{"compound": "amorphous InGaZnO4", "system": "O atom (bonded to 2 Ga and 1 Zn; 2.88 Å from the defect) at an O vacancy (charge +2; the missing O was bonded to 3 In and 1 Ga; nearest metals In at 2.2 Å, Ga at 2.4 Å, In at 2.4 Å, In at 2.6 Å and Ga at 3.4 Å)", "method": "r²SCAN", "remark": "not checked against measurements; a learned potential made the glass; without the cell's charged background, about 0.2 eV higher per unit of positive charge; with the core hole its sign may differ", "O 1s binding energy shift without final-state effects, relative to the O average in the defect-free film [eV]": 0.43, "initial-state O 1s core-level binding energy shift relative to the same atom in the defect-free structure [eV]": -0.08}
{"compound": "bare C54-TiSi2(001) slab", "system": "reaction [C5H7O2]* + Hf(NMe2)4 → NMe2* + [C5H7O2]Hf(NMe2)3* (Hf(NMe2)4 = tetrakis(dimethylamido)hafnium) at a full inhibitor layer of acetylacetone (enol) (bound by Hacac → C5H7O2* + H*; 2.6 per nm²), 1.57 nm² periodic slab model", "method": "optB88-vdW//r²SCAN+rVV10", "remark": "not checked against measurements; from a constrained structure, not a true saddle; the slab has a lower form", "ΔE‡ relative to the separated reactants [eV]": 1.24, "activation energy from the adsorbed state [eV]": 2.00}
{"compound": "CH2-bridged OSG (SiCOH) with CH2 at 25% of the bridging sites (modeled as Si32C16O48H32)", "system": "reaction Si-O + HBr → Si-Br + H-O of one molecule with one Si-O bond, single typical site: bond length 1.62 Å, Si under attack with 4 O neighbors, departing O with 2 Si neighbors and a bond angle of 136°", "method": "rev-vdW-DF2 on r²SCAN+rVV10 geometries", "remark": "the same calculation in r2SCAN+rVV10 missed its lab check on reaction energies; the glass is a bond-switching model; the attacked bond doesn't fully break", "reaction energy relative to the gas-phase molecule and the pristine glass (negative = exothermic) [eV]": 1.09}
{"compound": "monoclinic hafnium oxide", "space_group": "P21/c", "system": "Ti interstitial (Ti_{i}), net spin moment: 1 μB for charge -1, 0 μB for charge -2", "method": "HISS", "remark": "such values missed their lab check", "structural relaxation energy of the q = -1 state from the atomic positions of the q = -2 state [eV]": 0.77, "dimensionless Huang–Rhys coupling constant S for the defect relaxing in charge state -1 from its charge -2 geometry": 24, "effective phonon energy ħΩ in charge state -1, along the -1/-2 configuration coordinate [meV]": 24, "structural relaxation energy of the q = -2 state from the atomic positions of the q = -1 state [eV]": 0.73, "dimensionless Huang–Rhys coupling constant S for the defect relaxing in charge state -2 from its charge -1 geometry": 23, "effective phonon energy ħΩ in charge state -2, along the -1/-2 configuration coordinate [meV]": 23}
{"compound": "Al(Me-amd)(CH3)2 adsorbed on Al/Rh-terminated RhAl(110)", "system": "Me-amd: N,N'-dimethylacetamidinate", "method": "detailed balance with unit sticking on optB88-vdW//rev-vdW-DF2", "remark": "the same calculation in rev-vdW-DF2 missed its lab check on binding energies", "log10(k_d/s⁻¹) for desorption at 200 °C": 3.6, "log10(k_d/s⁻¹) for desorption at 300 °C": 6.6, "log10(k_d/s⁻¹) for desorption at 400 °C": 8.7}
{"compound": "adsorbed Mo(CH2CCH2) on Mo(111)", "method": "r²SCAN+rVV10//rev-vdW-DF2", "remark": "the same calculation in rev-vdW-DF2 missed its lab check", "formation energy referenced to solid Mo and gas-phase CH4 and H2 [eV]": 2.17}
{"compound": "α-cristobalite SiO2(101) with 2.4 OSiMe3 and 2.4 OH per nm²", "system": "C atom (in C3H6O2; bonded to 2 O and C, and to C of the surface) of reacted EtCOOH (turned into C4H9O2 (with CH3 from the slab, on Si)), coverage 0.61 per nm²", "method": "r²SCAN+rVV10", "remark": "one of several forms of this termination; other products may be lower", "length of the C–O bond [Å]": 1.42, "d_C-C [Å]": 1.53, "C–C(surface) bond distance [Å]": 1.52, "height along the surface normal, measured from the adsorbate-free slab's topmost heavy atom [Å]": -0.3}
{"compound": "clean (010) face of orthorhombic NiSi (Pnma, shortest axis b)", "system": "Si atom (bonded to C and 3 Cl, and to Si of the surface) of intact adsorbed SiMeCl3, coverage = 0.89/nm2", "method": "RPBE ΔSCF on r²SCAN+rVV10 geometries", "remark": "its lab check passed, but had no case like this; the thin slab distorts; the surface is metastable, as it has a lower form; at best metastable, as a reacted form is lower", "Si 2p3/2 BE (vs. E_F, one-point calibration to experiment) [eV]": 101.32, "Si 2p3/2 binding energy shift relative to the substrate peak [eV]": 1.64}
{"compound": "β-Si3N4(0001) with 6.0 OH and 6.0 NH per nm²", "system": "reaction [C4H12NSi]* + Ru(tmm)(CO)3 → [C4H12NSi]Ru(tmm)(CO)2* + CO (Ru(tmm)(CO)3 = tricarbonyl(trimethylenemethane)ruthenium) at a full inhibitor layer of bis(dimethylamino)dimethylsilane (bound by SiMe2(NMe2)2 + H* → SiC4H12N* + C2H7N; 2.0 per nm²), less one molecule per cell,, 1.50 nm² cell", "method": "HSE06-D3(BJ)//r²SCAN+rVV10", "remark": "not checked against measurements; an unconfirmed saddle; the slab has a lower form", "ΔE‡ relative to the separated reactants [eV]": 1.72, "activation energy from the adsorbed state [eV]": 2.52}
{"compound": "superlattice built from repeated rutile TiO2/HfO2 (001) bilayers", "system": "1 and 3 cation planes in turn, stress-free, space group Cmmm, the ideal rutile cell's axes a ≤ b", "method": "LDA", "remark": "the same calculation in PBEsol on the r2SCAN+rVV10 structure missed its lab check", "ε_∞ along a": 5.23, "bb component of the electronic dielectric tensor": 5.23, "ε_∞ along c": 5.90}
{"compound": "bare Cu(111) surface", "system": "C atom (bonded to 2 H, O and C) of intact adsorbed BuOH, coverage = 1.14/nm2", "method": "RPBE ΔSCF on r²SCAN+rVV10 geometries", "remark": "not checked against measurements", "core-level C 1s binding-energy shift (relative to C bonded to 2 H, O and C in gaseous BuOH, after adding the adsorbate-free surface's work function) [eV]": -0.93}
{"compound": "RuAl (ruthenium aluminide)", "space_group": "Pm-3m", "system": "slip on (100) with slip vector [001]", "method": "r²SCAN", "remark": "not checked against measurements; this method probably overstates the magnetism", "unstable stacking fault energy γ_usf with relaxation only normal to the slip plane [mJ/m²]": 2020, "u_max/u_slip on the γ-line, with relaxation only perpendicular to the slip plane": 0.5, "maximum restoring stress, relaxation along the plane normal only [GPa]": 22.80}
{"compound": "isolated system of one neutral sodium atom and one neutral cadmium atom", "system": "lowest-lying electronic state obtained", "method": "scalar-relativistic r²SCAN", "splitting between the two lowest-energy electron configurations found (R = 0.9 Å) [eV]": 0.89, "splitting between the two lowest-energy electron configurations found (R = 1 Å) [eV]": 0.28, "splitting between the two lowest-energy electron configurations found (R = 1.1 Å) [eV]": 0.52, "splitting between the two lowest-energy electron configurations found (R = 1.2 Å) [eV]": 0.32, "splitting between the two lowest-energy electron configurations found (R = 1.3 Å) [eV]": 0.18, "splitting between the two lowest-energy electron configurations found (R = 1.4 Å) [eV]": 0.08}
{"compound": "pristine Pt(111)", "system": "reaction Hf(NMe2)4 → C8H23HfN4* + H* (by C-H scission; Hf(NMe2)4 = tetrakis(dimethylamido)hafnium), 1.07 nm² periodic slab model", "method": "optB88-vdW//r²SCAN+rVV10", "remark": "not checked against measurements; its electronic state is in doubt", "final-state energy with products adsorbed, relative to reactants at infinite separation [eV]": -3.35}
{"compound": "the aqueous cleavage of the In-O bond of In(OH)2(H2O)-OZn(OH)(H2O)2 (a cluster model of an oxide of In, Ga, Zn or Sn, such as IGZO or ITO) by oxalic acid", "system": "3 further explicit waters, etchant at 1 mol/L, a path on which the metal first binds the new group", "method": "PBE0-D3(BJ)/SMD//B3LYP-D4", "remark": "this method missed its lab check; includes the metal's uptake of water; the metal may hold too few waters; forms with a further bridge, which can be much lower, were left out", "ΔG(separated reactants → product complex) at 25 °C [kJ/mol]": -71.4}
{"compound": "an O vacancy with added N near the interface of orthorhombic Hf0.5Zr0.5O2(100) on amorphous SiO2", "system": "0.3 Å into the orthorhombic Hf0.5Zr0.5O2 from interface 1", "method": "HSE06", "remark": "one site in one model; this method missed its lab check", "A_iso(14N) of the atom with the highest spin population, q = 0 [MHz]": 26.9}
{"compound": "reaction chain-C6* → 2 CCC* on Al/Co-terminated CoAl(110)", "system": "chain-C6: a chain of bare carbon atoms", "method": "optB88-vdW//rev-vdW-DF2", "remark": "the same calculation in rev-vdW-DF2 missed its lab check", "activation energy from the adsorbed reactant [eV]": 1.79}
{"compound": "4H-SiC(0001), with one OH on each top Si atom", "system": "ordered monolayer of the silanetriol C12H28O3Si (O-H* + R-Si(OH)3 → O-Si(OH)2R* + H2O, R = dodecyl), 4.88 molecules/nm², 2 per cell", "method": "rev-vdW-DF2", "remark": "this kind of calculation missed its lab check; on the hexagonally stacked one of this polytype's two terraces; such changes were mostly too negative; the silanes aren't cross-linked", "surface-dipole contribution to the work function change on coating (vacuum-level step, no band bending) [eV]": -0.05}
{"compound": "Si(111) with OH chemisorbed on all top-layer Si atoms, one per atom", "system": "surface Si atom (bonded to O and 3 Si; 1.7 Å below the surface's top heavy atom; one of 9 alike)", "method": "PBEsol ΔSCF on r²SCAN+rVV10 geometries", "remark": "an idealized termination", "Si 2p3/2 core-electron binding energy (CEBE) relative to vacuum after calibration to a single measured line [eV]": 104.43, "Si 2p3/2 binding energy shift relative to the substrate peak [eV]": 0.68}
{"compound": "W atom at the [1-100]-axis symmetric tilt grain boundary on the (11-24) plane of hcp Ru", "system": "replacing the most tightly squeezed ruthenium atom, one solute atom for every 0.65 nm²", "method": "r²SCAN", "remark": "this method missed its lab check", "energy of the segregated solute minus that of the solute on a substitutional site in bulk Ru [eV]": -0.03}
{"compound": "single H2O molecule on free-standing 1L h-BN with a triangular N-centred four-atom vacancy whose 6 edge atoms are replaced by O", "system": "at the transition state for permeation", "method": "r²SCAN+rVV10", "harmonic vibrational wavenumber ν̃ of the guest, 7th highest mode, host atoms frozen [cm^-1]": 339, "harmonic vibrational wavenumber ν̃ of the guest, 8th highest mode, host atoms frozen [cm^-1]": 282, "magnitude of the imaginary frequency along the path for a fixed sheet [cm^-1]": 147}
{"compound": "Ge (Fd-3m) with P on 3.12% of the Ge sites (1.4×10²¹ cm⁻³)", "system": "periodic array of neutral dopants, at the undoped r2SCAN lattice, no spin-orbit coupling, conduction band edge taken at L", "method": "LAK on r²SCAN geometries", "remark": "the same calculation in HSE06 missed its lab check", "Burstein–Moss shift of the undoped host at the same electron concentration in the rigid-band approximation [eV]": 0.486, "rigid-band electron optical effective mass of the undoped host at equal carrier density [m0]": 0.215, "unscreened Drude plasma frequency of the pure host with equivalent rigid-band electron doping [eV]": 2.96}
{"compound": "a-Si2N2O", "system": "one Kr atom, at one cell's bottleneck, in a ring of 5 Si, 4 N and 1 O atoms, centred 2.04 Å from the nearest atom of the undisturbed glass, closest contact Kr to Si 2.46 Å, at the transition state", "method": "r²SCAN+rVV10", "remark": "a learned potential made the glass", "q_Bader(Kr) [e]": -0.05, "largest shift in position of a host atom [Å]": 0.56, "host strain energy [eV]": 1.88}
{"compound": "polar orthorhombic (Pca21) HfO2 with Ba on 3.12% of the cation sites and compensating vacancies on 1.56% of the O sites", "system": "(111) film at -1% biaxial strain, one quasi-random Hf31BaO63 cell", "method": "HSE06 on r²SCAN+rVV10 geometries", "remark": "not checked against measurements", "calculated VBM–CBM gap (counting any defect levels) [eV]": 5.6}